* the gas-phase reaction Pd(mmp)2 → Pd(mmp) + mmp, mmp: 1-methoxy-2-methyl-2-propoxo: PBE0-D3(BJ) shortest Pd-O bond to the ligand that leaves, measured in the reactant before dissociation 1.971 Å, r_max(Pd–O), leaving ligand, reactant 2.042 Å, total Wiberg-Mayer bond index to the leaving ligand 0.80, q_Bader(leaving ligand) in the reactant -0.46 e, ΔE_elec for dissociation into unrelaxed fragments 356 kJ/mol